First-principles data

| Crystal | Functional | Minimum adatom–Cu distance at the TS of the lowest-barrier hop [Å] | z_TS − z_top(clean) for the lowest-barrier hop [Å] | q_Bader(TS), lowest-barrier hop [e] | Absolute value of the Hirshfeld-projected spin moment on the adatom, easiest-hop TS [μB] |
|---|---|---|---|---|---|
| zinc adatom on copper (111) | r2SCAN+rVV10 | 2.35 | 1.89 | 0.20 | 0.00 |